Computed values

- (0001) face of beta-Si₃N₄ bearing 6.0 NH₂ and 6.0 NH species per square nanometre, Ti atom (bonded to 4 I, and to N of the surface) of intact adsorbed TiI4, coverage = 0.67/nm2: r2SCAN on r2SCAN+rVV10 geometries (remark: a bond of the surface opens; less sure, as electrons probably drifted into a level that the hole pulls down) q_Bader(Ti) with the core hole (hole charge included) 1.46 e, extra electrons in the adsorbate's Bader volumes with the core hole relative to the ground state (overestimate of charge transfer) 0.43